Computed values

1. Mn3Ni12Sn (P4/mmm): r²SCAN + spin-orbit coupling anisotropy constant K 0.092 MJ/m³, E_MCA 0.0076 meV per magnetic atom, anisotropy field 0.21 T, hardness parameter κ 0.31, theoretical limit of the magnetic energy product (BH)_max 149 kJ/m³
2. Sc3MnFe8 (#160): r²SCAN + spin-orbit coupling anisotropy constant K -0.11 MJ/m³, E_MCA -0.013 meV per magnetic atom
3. Sr2Mn3As2O2 (#139): r²SCAN + spin-orbit coupling anisotropy constant K 0.23 MJ/m³, E_MCA 0.078 meV per magnetic atom
4. Hf4CoRu3 (#47): r²SCAN + spin-orbit coupling anisotropy constant K 0.081 MJ/m³, E_MCA 0.067 meV per magnetic atom
5. Fe2Ni3Ga (#164): r²SCAN + spin-orbit coupling anisotropy constant K 0.17 MJ/m³, E_MCA 0.024 meV per magnetic atom, anisotropy field 0.33 T, hardness parameter κ 0.37, theoretical limit of the magnetic energy product (BH)_max 245 kJ/m³
6. CrRu4Ga3 (#139): r²SCAN + spin-orbit coupling anisotropy constant K -1.10 MJ/m³, E_MCA -0.74 meV per magnetic atom
7. CoRh2Pt (#119): r²SCAN + spin-orbit coupling anisotropy constant K 1.79 MJ/m³, E_MCA 0.61 meV per magnetic atom, anisotropy field 7.3 T, hardness parameter κ 2.43, theoretical limit of the magnetic energy product (BH)_max 76 kJ/m³
8. MoFe2Rh5 (#139): r²SCAN + spin-orbit coupling anisotropy constant K -1.29 MJ/m³, E_MCA -0.44 meV per magnetic atom
9. Fe3Pd12Pt (#123): r²SCAN + spin-orbit coupling anisotropy constant K 0.24 MJ/m³, E_MCA 0.12 meV per magnetic atom
10. VRh2Pt6 (C2/m): r²SCAN + spin-orbit coupling anisotropy constant K 0.41 MJ/m³, E_MCA 0.11 meV per magnetic atom
11. CoPt5Bi (#123): r²SCAN + spin-orbit coupling anisotropy constant K -1.13 MJ/m³, E_MCA -0.85 meV per magnetic atom
12. Fe4Co (#69): r²SCAN + spin-orbit coupling anisotropy constant K 0.015 MJ/m³, E_MCA 0.0011 meV per magnetic atom
13. CoNi2Pt9 (P4/mmm): r²SCAN + spin-orbit coupling anisotropy constant K 2.29 MJ/m³, E_MCA 0.82 meV per magnetic atom, anisotropy field 13 T, hardness parameter κ 3.81, theoretical limit of the magnetic energy product (BH)_max 40 kJ/m³
14. Fe4Co3 (C2/m): r²SCAN + spin-orbit coupling anisotropy constant K 0.085 MJ/m³, E_MCA 0.0061 meV per magnetic atom, anisotropy field 0.087 T, hardness parameter κ 0.13, theoretical limit of the magnetic energy product (BH)_max 164 kJ/m³
15. MgTaCo2 (#123): r²SCAN + spin-orbit coupling anisotropy constant K -3.84 MJ/m³, E_MCA -0.70 meV per magnetic atom
16. NbCo5 (#65): r²SCAN + spin-orbit coupling anisotropy constant K 0.80 MJ/m³, E_MCA 0.070 meV per magnetic atom, anisotropy field 1.9 T, hardness parameter κ 0.93, theoretical limit of the magnetic energy product (BH)_max 234 kJ/m³
17. Hf5FeCo4 (#123): r²SCAN + spin-orbit coupling anisotropy constant K -0.14 MJ/m³, E_MCA -0.028 meV per magnetic atom
18. NbNi14Sn (#123): r²SCAN + spin-orbit coupling anisotropy constant K 0.022 MJ/m³, E_MCA 0.0063 meV per magnetic atom
19. CrPaSiO6 (#163): r²SCAN + spin-orbit coupling anisotropy constant K 0.071 MJ/m³, E_MCA 0.042 meV per magnetic atom
20. VCuSn4 (#124): r²SCAN + spin-orbit coupling anisotropy constant K -0.11 MJ/m³, E_MCA -0.087 meV per magnetic atom
21. Fe6CoRh (#123): r²SCAN + spin-orbit coupling anisotropy constant K -0.035 MJ/m³, E_MCA -0.0030 meV per magnetic atom
22. ScFeCo2Sb2 (#31): r²SCAN + spin-orbit coupling anisotropy constant K 0.27 MJ/m³, E_MCA 0.087 meV per magnetic atom, anisotropy field 2.0 T
23. FePt9In2 (#123): r²SCAN + spin-orbit coupling anisotropy constant K -1.59 MJ/m³, E_MCA -1.9 meV per magnetic atom
24. Ni12AlSn3 (#123): r²SCAN + spin-orbit coupling anisotropy constant K 0.024 MJ/m³, E_MCA 0.0059 meV per magnetic atom
25. YFe4Zn8 (I4/mmm): r²SCAN + spin-orbit coupling anisotropy constant K -0.58 MJ/m³, E_MCA -0.17 meV per magnetic atom
26. Fe2Co5SiB2 (P4/mbm): r²SCAN + spin-orbit coupling anisotropy constant K -0.32 MJ/m³, E_MCA -0.028 meV per magnetic atom
27. NiPdCuAu (#119): r²SCAN + spin-orbit coupling anisotropy constant K 0.023 MJ/m³, E_MCA 0.0080 meV per magnetic atom
28. RbBaMnS4 (#11): r²SCAN + spin-orbit coupling anisotropy constant K 0.0051 MJ/m³, E_MCA 0.0061 meV per magnetic atom
29. Mn3Co4Sb (#139): r²SCAN + spin-orbit coupling anisotropy constant K 0.094 MJ/m³, E_MCA 0.0083 meV per magnetic atom, anisotropy field 0.14 T, hardness parameter κ 0.21, theoretical limit of the magnetic energy product (BH)_max 171 kJ/m³
30. Mg2FeAsO6 (R3): r²SCAN + spin-orbit coupling anisotropy constant K 0.026 MJ/m³, E_MCA 0.016 meV per magnetic atom
31. Rb2CrCl4F2 (#69): r²SCAN + spin-orbit coupling anisotropy constant K 0.035 MJ/m³, E_MCA 0.047 meV per magnetic atom
32. V2MoCr (Imm2): r²SCAN + spin-orbit coupling anisotropy constant K 0.10 MJ/m³, E_MCA 0.018 meV per magnetic atom